{"formula": "Ga3NiRh2", "sg": "P4/mmm", "case": "tin-on-gallium substitution (14-fold site), on 1 of 12 sublattice sites", "xc": "DFT (LDA)", "remark": "doubtful: it includes the strain energy of another functional's geometry", "substitutional energy [eV]": 0.94}
{"formula": "Ti3Ta5C8", "sg": "C222", "case": "niobium-on-titanium substitution (site 2 of 2), on 1 of 6 sublattice sites", "xc": "DFT-r2SCAN", "substitutional energy [eV]": 0.97}
{"formula": "Ni2Pt2GeSi", "sg": "P4mm", "case": "cobalt-on-nickel substitution, on 1 of 8 sublattice sites", "xc": "DFT-PBEsol", "substitutional energy [eV]": 0.19}
{"formula": "Al2In3N3P2", "sg": "Cm", "case": "lead-on-indium substitution (site 2 of 3), on 1 of 9 sublattice sites", "xc": "DFT-HSE06", "remark": "doubtful: it includes the strain energy of another functional's geometry", "substitutional energy [eV]": 2.23}
{"formula": "Mo3ZrS5Te3", "sg": "P3m1", "case": "phosphorus-on-sulfur substitution (site 4 of 5), on 1 of 20 sublattice sites", "xc": "PET-OMat-S (machine-learned potential)", "remark": "doubtful: it includes the strain energy of another functional's geometry", "substitutional energy [eV]": 1.71}
{"formula": "In3La9O2", "sg": "P-3m1", "case": "tin-on-indium substitution (site 2 of 2), on 1 of 6 sublattice sites", "xc": "r²SCAN+SOC", "remark": "doubtful: it includes the strain energy of another functional's geometry", "substitutional energy [eV]": -0.51}
{"formula": "BiScK2Te4", "sg": "P2/m", "case": "iodine-on-tellurium substitution (next to 2 Bi, 3 K and 1 Sc), on 1 of 16 sublattice sites", "xc": "r²SCAN+SOC", "remark": "doubtful: it includes the strain energy of another functional's geometry", "substitutional energy [eV]": -0.07}
{"formula": "H3Sn2PCO3Cl2", "sg": "P-1", "case": "arsenic-on-carbon substitution, on 1 of 4 sublattice sites", "xc": "DFT-HSE06", "remark": "doubtful: it includes the strain energy of another functional's geometry", "substitutional energy [eV]": 3.46}
{"formula": "RuNa2F6", "sg": "P-31m", "case": "magnesium-on-sodium substitution, on 1 of 6 sublattice sites", "xc": "PET-OMat-S (machine-learned potential)", "substitutional energy [eV]": -1.64}
{"formula": "Sn7Ru3", "sg": "Im-3m", "case": "silver-on-tin substitution (7-fold site), on 1 of 28 sublattice sites", "xc": "DFT-HSE06", "remark": "doubtful", "substitutional energy [eV]": 1.81}
{"formula": "MoPt6Pd", "sg": "P4/mmm", "case": "Ga substituting for Pt (next to 4 Pd and 8 Pt), 1 in 24", "xc": "DFT-HSE06", "substitutional energy [eV]": -1.61}
{"formula": "YGaAl2", "sg": "P4/mmm", "case": "Sn substituting for Al, 1 in 16", "xc": "DFT-HSE06", "substitutional energy [eV]": 0.16}
{"formula": "wolframite-type InVO4", "sg": "P2/c", "case": "Fe substituting for In, 1 in 4", "xc": "TM", "remark": "doubtful: it includes the strain energy of another functional's geometry", "substitutional energy [eV]": 1.37}
{"formula": "ordered Ba0.875Ca0.125", "sg": "Fm-3m", "case": "lithium-on-calcium substitution, on 1 of 4 sublattice sites", "xc": "vdW-DF2", "remark": "doubtful: it includes the strain energy of another functional's geometry", "substitutional energy [eV]": 0.15}
{"formula": "Al7P2AsSb4", "sg": "R3m", "case": "silicon-on-antimony substitution (site 1 of 4), on 1 of 16 sublattice sites", "xc": "DFT (LDA)", "remark": "doubtful: it includes the strain energy of another functional's geometry", "substitutional energy [eV]": 0.88}
{"formula": "Nb5Cu4Si4", "sg": "I4/m", "case": "Ag substituting for Cu, 1 in 12", "xc": "DFT (LDA)", "remark": "doubtful: it includes the strain energy of another functional's geometry", "substitutional energy [eV]": 0.91}
{"formula": "Ga2CoFe4", "sg": "R-3m", "case": "osmium-on-iron substitution (next to 3 Co, 7 Fe and 4 Ga), on 1 of 16 sublattice sites", "xc": "DFT-HSE06", "remark": "doubtful: it includes the strain energy of another functional's geometry", "substitutional energy [eV]": 0.08}
{"formula": "ordered BaSe0.25Te0.75", "sg": "Pmmm", "case": "antimony-on-tellurium substitution (site 2 of 2), on 1 of 12 sublattice sites", "xc": "DFT-r2SCAN", "substitutional energy [eV]": 2.69}
{"formula": "CoLaC2", "sg": "Amm2", "case": "rhodium-on-cobalt substitution, on 1 of 8 sublattice sites", "xc": "r²SCAN+rVV10", "substitutional energy [eV]": -0.38}
{"formula": "Sn5Ge5Si2", "sg": "Pm", "case": "In substituting for Ge (next to 1 Ge and 3 Sn), 1 in 10", "xc": "DFT-r2SCAN", "substitutional energy [eV]": 0.48}
{"formula": "L12 Al3Ti", "sg": "Pm-3m", "case": "gallium-on-aluminum substitution, on 1 of 48 sublattice sites", "xc": "r²SCAN+SOC", "remark": "doubtful: it includes the strain energy of another functional's geometry", "substitutional energy [eV]": 0.06}
{"formula": "GaIn6N7", "sg": "R-3", "case": "mercury-on-indium substitution, on 1 of 12 sublattice sites", "xc": "DFT-PBEsol", "substitutional energy [eV]": 2.74}
{"formula": "WAl5", "sg": "P6322", "case": "Bi substituting for Al (site 3 of 3), 1 in 30", "xc": "DFT-HSE06", "substitutional energy [eV]": 3.02}
{"formula": "InMgCl3", "sg": "Pm-3m", "case": "selenium-on-chlorine substitution, on 1 of 24 sublattice sites", "xc": "DFT-PBEsol", "remark": "doubtful: the cell's symmetry or starting geometry may have kept it from a lower structure", "substitutional energy [eV]": 2.61}
{"formula": "thortveitite-type In2Ge2O7", "case": "platinum-on-germanium substitution, on 1 of 6 sublattice sites", "xc": "MS1", "remark": "doubtful: it includes the strain energy of another functional's geometry", "substitutional energy [eV]": 6.21}
{"formula": "BiRhS2", "sg": "R-3m", "case": "oxygen-on-sulfur substitution, on 1 of 14 sublattice sites", "xc": "optPBE-vdW", "substitutional energy [eV]": -0.40}
{"formula": "delafossite LaCuO2", "sg": "R-3m", "case": "Nb substituting for La, 1 in 8", "xc": "DFT-HSE06", "remark": "doubtful: it includes the strain energy of another functional's geometry", "substitutional energy [eV]": 5.02}
{"formula": "ScRhAs", "sg": "P31m", "case": "P substituting for As (next to 6 Rh and 3 Sc), 1 in 9", "xc": "DFT (LDA)", "remark": "doubtful: it includes the strain energy of another functional's geometry", "substitutional energy [eV]": -0.72}
{"formula": "Au4Ni3", "sg": "I4/mmm", "case": "palladium-on-gold substitution (13-fold site), on 1 of 20 sublattice sites", "xc": "r²SCAN+rVV10", "remark": "doubtful: it includes the strain energy of another functional's geometry", "substitutional energy [eV]": -0.29}
{"formula": "Al2Ag2Sr", "sg": "Cmme", "case": "germanium-on-aluminum substitution (4-fold site), on 1 of 12 sublattice sites", "xc": "PET-MAD-S 1.6 (machine-learned potential)", "substitutional energy [eV]": 0.05}
{"formula": "Ni3S4", "sg": "I41/amd", "case": "manganese-on-nickel substitution (4-fold site), on 1 of 12 sublattice sites", "xc": "DFT-r2SCAN", "substitutional energy [eV]": 0.24}
{"formula": "CuYMg4", "sg": "Cmmm", "case": "aluminum-on-magnesium substitution (site 6 of 6), on 1 of 32 sublattice sites", "xc": "PET-OMat-S (machine-learned potential)", "substitutional energy [eV]": -0.09}